Computed values

| Formula | System | Functional | Surface energy [J/m2] |
|---|---|---|---|
| (001)-oriented monoclinic LaO4Ta surface | 7.6 Å thick layer | PET-OMat-S (machine-learned potential) | 0.77 |